DFT results

LAK gives Na2Ga2Se3Te (C2) a calculated bandgap energy of 2.5 eV.